Simulation summary

MACE-MPA-0 (machine-learned potential) predicts that TiSi2TaC4 (P3m1, trigonal) has a volume of 12 Å³ per atom.